First-principles data

With r2SCAN, we obtain for HfTiMnCo (F-43m) a reflectance at a wavelength of 450 nm of 57 %, a reflectance at a wavelength of 550 nm of 54 %, a reflectance at a wavelength of 633 nm of 52 % and a reflectance at a wavelength of 650 nm of 52 %.

With r2SCAN, we obtain for PdPtGe2 (P-3m1) a reflectance at a wavelength of 450 nm of 59 %, a reflectance at a wavelength of 550 nm of 63 %, a reflectance at a wavelength of 633 nm of 59 % and a reflectance at a wavelength of 650 nm of 59 %.

With r2SCAN, we obtain for Ag2Al (Pnma) a reflectance at a wavelength of 450 nm of 65 %, a reflectance at a wavelength of 550 nm of 66 %, a reflectance at a wavelength of 633 nm of 70 % and a reflectance at a wavelength of 650 nm of 71 %.

Calculations on Sc4Ni3 (C2/m) with r2SCAN yield a reflectance at a wavelength of 450 nm of 44 %, a reflectance at a wavelength of 550 nm of 49 %, a reflectance at a wavelength of 633 nm of 49 % and a reflectance at a wavelength of 650 nm of 49 %.